First-principles data

When potassium gallium arsenide (K₂Ga₂As₃) (space group P2₁/c, monoclinic) is calculated with r2SCAN+rVV10, the calculated energy gap is 1.64 eV. We ran r2SCAN meta-GGA on intermetallic Mg₂AuGa₂ (space group C2/m, monoclinic) and found that its unscreened intraband plasma energy is 5.98 eV, its lowest principal unscreened plasma frequency is 4.84 eV, its lowest plasmon frequency is 12.36 eV, its plasmonic figure of merit −ε′/ε″ at 633 nm is 0.12, its solar absorptivity of the opaque material is 29 % and its daylight transmission at 10 nm thickness is 13 %. We ran r2SCAN meta-GGA on ScHfC (space group Pmmn) and found that its absorptive part of the interband relative permittivity at 0.5 eV is 9.9, its absorptive part of the interband relative permittivity at 0.75 eV is 18, its absorptive part of the interband relative permittivity at 1 eV is 26, its absorptive part of the interband relative permittivity at 1.25 eV is 22, its absorptive part of the interband relative permittivity at 1.5 eV is 19 and its absorptive part of the interband relative permittivity at 2 eV is 11. When barium erbium rhenium nitride (BaErReN₄) (space group P2₁/m, monoclinic) is calculated with r2SCAN shifted to the HSE06 gap, the index of refraction for b-polarized light (589 nm) is 2.41, the n(589 nm, E ⊥ ab) is 2.46 and the refractive index along the a axis at 589 nm is 2.56. When yttrium manganese carbide (Y₂Mn₂C₃) (space group C2/m, monoclinic) is calculated with r2SCAN meta-GGA, the optical absorption per unit volume of a small spherical particle in water between 400 and 700 nm is 15 μm²/μm³ and the optical absorption per unit volume of a small spherical particle in water between 700 and 1350 nm is 6.0 μm²/μm³. When Pd2Pt2Au3 (space group C2/m) is calculated with r2SCAN meta-GGA, the density of states at the Fermi energy is 0.67 per eV per atom. We ran r2SCAN meta-GGA on intermetallic CoRuGa₂ (space group P4/mmm, tetragonal) and found that its Ru quadrupolar coupling magnitude is 19.9 MHz, its highest-frequency Ru NQR line is 5.59 MHz, its principal component of the electric field gradient at the gallium site is 0.29 ×10²¹ V/m², its asymmetry parameter η of the Ga EFG tensor is 0.91, its Ga quadrupolar coupling magnitude is 1.18 MHz and its highest-frequency Ga NQR line is 0.668 MHz. We ran r2SCAN meta-GGA on yttrium zinc sulfide (Y₆ZnS₄) (space group Cmcm, orthorhombic) and found that its principal component of the electric field gradient at the zinc site is 1.63 ×10²¹ V/m², its asymmetry parameter η of the Zn EFG tensor is 0.78, its Zn quadrupolar coupling magnitude is 4.80 MHz and its highest-frequency Zn NQR line is 1.32 MHz.